According to DFT-PBE, TaNbCo4 (space group P-3m1) has a formation energy from the elements of -0.18 eV/atom. According to DFT-PBEsol, TiZrPb2O6 (space group No. 123) (P = 2.5 GPa) has a relative volume variation of -1.341 %. At the DFT-PBE level, a sheet of Pb3CaI8 (biaxially strained in plane by +3%) shows a lowest zone-centre optic mode frequency (negative when imaginary) of 21.27 cm-1. According to PBE0, FeAgC2O6 (space group No. 148) (under uniaxial strain of -1% in the [0001] direction) (remark: not the ground state) has a computed E_gap of 3.09 eV.